monoclinic HfO2 (P2_1/c), Mg substituting for Hf (Mg_{Hf}), overall spin moment 0 μB when the defect charge is 0, 1 μB when it is -1 | DD-r2SCAN (remark: one charge is never the lowest (negative U); such values missed their lab check) | vertical transition energy for radiative electron capture, initial charge state 0: 0.36 eV